DFT results

orthorhombic Ti$_3$Co [No. 63] by r2SCAN meta-GGA => cell volume per atom 15.3 Å³ per atom
tetragonal SrZn$_4$Si$_3$ [No. 123] by r2SCAN meta-GGA => small-sphere absorption in water over the 400–700 nm range 9.2 μm²/μm³, small-sphere absorption in water over the 700–1350 nm range 4.7 μm²/μm³